First-principles data

CaGa₃Zn (I4mm), (100) slab, t_film = 8.3 Å
functional: r²SCAN+SOC
surface formation energy: 0.91 J/m²

S₆Se₂Sn₃Ti (R3̄m)
functional: GGA-PBEsol
optical absorption threshold at 10 per micron: 1.090 eV
reflectance (589 nm): 32.95 %
real refractive index (589 nm): 3.224
imaginary part of the refractive index at 589 nm: 1.181
real refractive index (193 nm): 1.744
imaginary part of the refractive index at 193 nm: 2.278

MgCrF6 (P312), (11-20) surface, 7.2 Å film
functional: r²SCAN
nearest-neighbor distance averaged over all atoms: 1.797 Å
distance between the top and bottom atomic planes of the slab: 7.473 Å
minimum distance between any two atoms: 1.680 Å

iron monoboride (Cmcm), (100) slab, t_film = 4.2 Å
functional: HSE
magnetic moment: 1.29 Bohr magnetons per atom

IrRh2In4 (R-3m), (10-11) surface, 11.5 Å film
functional: r²SCAN+SOC
remark: doubtful: it includes the strain energy of another functional's geometry
surface formation energy: 1.36 J/m²

PPtRu, slab model of the (110) surface, ca. 8 Å thick
functional: HSE
work function: 4.84 eV

orthorhombic perovskite yttrium indium oxide, (001) slab, t_film = 5.5 Å
functional: r²SCAN+D3(BJ)
surface formation energy: 1.63 J/m²

TiIr2Ga (I4/mmm), (100) surface, 4.1 Å film
functional: BLYP
work function: 3.87 eV

CaIr₄Si₂ (P4₂/mnm), neutral iridium-on-calcium antisite, 28-site supercell
functional: HSE
mean density of states in a window of roughly ±0.4 eV centred on EF: 0.421 states/eV per atom

fluorite-type plutonium dihydride, neutral interstitial carbon, 24-atom simulation cell, H-rich chemical potentials
functional: GGA-PBEsol
remark: not the ground state; doubtful
E_f: 0.29 eV

CaP₂Zn₂ (P3̄m1), germanium on the phosphorus site, site fraction 1/12
functional: GGA-PBEsol
ΔE_sub: 1.54 eV

Ge₂HfNi₂ (P4/nmm)
functional: GGA-PBEsol
remark: without LO-TO splitting
highest phonon wavenumber at q = 0 (without LO–TO splitting): 337 cm^-1

AgMg₂Y₃ (P4/mmm), neutral magnesium-on-yttrium antisite (14-fold site), pure-element reservoirs, 24-atom supercell
functional: GGA-PBEsol
E_f: 0.23 eV

AlCr (Fd3̄m)
functional: MS0
largest local magnetic moment (spin contribution): 2.737 Bohr magnetons

Mn₂RuSn (F4̄3m), (110) slab, t_film = 6.4 Å
functional: HSE
magnetic moment: 2.01 Bohr magnetons per atom

MoNb₂Ta (Fm3̄m)
functional: GGA-PBEsol
volume: 16.8 Å^3/atom